DFT results

At the r2SCAN meta-GGA level, O1 Zn2 Zr3 (001) (P4132) (3.6 Å film) shows a specific surface energy of 1.89 J m⁻².

According to HSE06 hybrid DFT, a neutral Ni_Pt center in Cu6 Ni1 Pt1 (C2/m) (32-atom cell) has a density of states within about 0.4 eV of the Fermi energy of 0.272 states/eV per atom.

According to r2SCAN+D3(BJ)+SOC, the (0001) surface of Ag3In (P63/mmc) (9.5 Å film) has a computed E_gap of 0.00 eV.

According to SevenNet-l3i5 (machine-learned potential), a neutral Hf_Sc center in Ga6 Hf1 Sc1 (P4/mmm) (32-atom cell, from the pure elements) has an E_form of 0.54 eV.

At the r2SCAN+rVV10 level, β-HCoO2 shows a computed widest band gap in the vicinity of the Fermi level of 1.679 eV and a computed electronic gap between occupied and empty levels of 1.679 eV.

According to AM05, Sb substituting for Si in orthorhombic Ba2SiO4 (Pnma) (1 in 4) (remark: doubtful: it includes the strain energy of another functional's geometry) has an energy of substitution of 7.16 eV.

At the r2SCAN meta-GGA level, a neutral Sc vacancy (next to 7 Al, 1 In and 6 Sc) in Sc6InAl5 (Immm) (24-atom cell) shows a density of states within about 0.4 eV of the Fermi energy of 0.574 states/eV per atom.

At the WC level, a neutral Br vacancy in a sheet of Bi2O2ClBr (under -2% of biaxial strain in its plane, 24-atom cell) (remark: doubtful) shows a work function of 4.51 eV.

According to HSE06 hybrid DFT, Ba1 O6 Sr1 Ti2 (R3m) has a density ρ of 5.584 g cm⁻³, an avg. NN distance rNN of 2.038 Å, a lattice constant a of 5.587 Å, a length of lattice vector c of 13.75 Å, a Ba–neighbour distance averaged over the 12 closest atoms of 2.799 Å and a Sr–neighbour distance averaged over the 12 closest atoms of 2.801 Å.

According to MS0, a Pb_Tl center (site 1 of 2) in I6 Rb1 Sc1 Tl2 (R3) (1 in 6) has a largest atomic spin magnetic moment of 0.657 μB.

According to DD-r2SCANH, a Zr_Sn center in 1T-SnSe2 (P-3m1) (1 in 9) has a computed widest band gap in the vicinity of the Fermi level of 1.290 eV and a computed electronic gap between occupied and empty levels of 1.290 eV. When undoped SnSe2 (P-3m1) is measured, the band gap is 1.0 eV.

At the HSE06 hybrid DFT level, Ge2 V1 (11-20) (P6222) (8.7 Å film) shows a computed E_gap of 0.00 eV.

At the mBEEF level, In substituting for Cd (site 1 of 4) in Mg3Cd4S6Se (Cm) (1 in 8) (remark: doubtful: it includes the strain energy of another functional's geometry) shows an energy of substitution of 1.27 eV.

At the r2SCAN meta-GGA level, the (100) surface of Ca2Mg5Y (I4/mmm) (10.7 Å film) shows a work function of 3.35 eV.

According to rVV10, a neutral V_S center (site 6 of 7) in Nb2 S7 Se1 Sn2 (P3m1) (36-atom cell) has a density of states within about 0.4 eV of the Fermi energy of 0.363 states/eV per atom.

According to r2SCAN meta-GGA, an Ag_Cu center in Cu1 Mg5 O6 (C2/m) (1 in 4) (remark: doubtful: a missing or small moment may come from starting with too little spin, or none) has a total spin magnetic moment of the cell of 2 μB.